formula & space group & case & functional & remark & result \\
\hline
1:2 ordered perovskite Ta$_2$CaBa$_3$O$_9$ & - & S$_\text{O}$ defect (next to 1 Ta), with 11.1% sulfur & TASK & - & calculated widest DOS gap near the Fermi level E$_F$ 3.639 eV; calculated energy gap between occupied and unoccupied states 3.639 eV \\
tetragonal Sn$_2$HgMgP$_4$ & I$\bar{4}$ & - & DD-r²SCANH & - & calculated widest DOS gap near the Fermi level E$_F$ 1.350 eV; calculated energy gap between occupied and unoccupied states 1.350 eV \\
tetragonal Zn$_3$Cd$_3$S$_4$Se$_2$ & P$\bar{4}$m2 & P$_\text{Se}$ defect, on 1 of 4 sublattice sites & HSE06 & doubtful: a hybrid seldom loses a moment, so this one has probably kept a false state from its start & calculated widest DOS gap near the Fermi level E$_F$ 1.664 eV; calculated energy gap between occupied and unoccupied states 0.000 eV; M$_{tot}$ per cell 0.000 Bohr magnetons; largest local spin magnetic moment μ$_{spin}$ 0.000 Bohr magnetons \\
triclinic Zn$_7$S$_6$Te & P1 & Cl$_\text{S}$ defect (site 5 of 6), on 1 of 12 sublattice sites & r2SCAN & - & calculated widest DOS gap near the Fermi level E$_F$ 1.360 eV; calculated energy gap between occupied and unoccupied states 0.000 eV \\